First-principles data

DFT (PBE) gives the neutral point defect B_i in B2NP [R3m] (vs. pure elements, 28 atoms/cell) (remark: doubtful: it includes the strain energy of another functional's geometry) a formation energy of 2.19 eV.